Computed values

formula, system, method, remark, result
OH-passivated Si(111) surface with every top Si atom bonded to one OH, "one impact of a neutral 50 eV Ar atom, incident along the normal, on a line that passes 1.68 Å from O 1.7 Å above the top and 1.72 Å from Si at the top, slab at 0 K, at the moment of the greatest force on the projectile", r2SCAN molecular dynamics, "the slab is thin for this impact; one trajectory, not a mean", "depth of the projectile (below the host's highest atom, negative above it) 2.71 Å"
reconstructed F-terminated a-SiO2 surface, "one impact of a neutral 25 eV H atom, incident along the normal, on a line that passes 0.56 Å from F 1.4 Å below the top and 0.92 Å from Si 2.3 Å below the top, slab at 0 K, depths below the host's highest atom, negative above it", r2SCAN molecular dynamics, "one trajectory, not a mean; a learned potential made the glass", depth of the projectile (at 6.2 fs) 1.96 Å; depth of the projectile (at 7.2 fs) 2.22 Å; depth of the projectile (at 19.7 fs) 3.42 Å; depth of the projectile (at 26.8 fs) 2.97 Å; depth of the projectile (at 33 fs) 1.18 Å; depth of the projectile (at 50.6 fs) 0.68 Å